First-principles data

Calculations on neutral interstitial Fe in FeCl4 (iron tetrachloride) (Cmmm) (30-atom cell, Cl-rich) with r2SCAN+rVV10 (remark: doubtful) yield a ΔEf of -1.18 eV.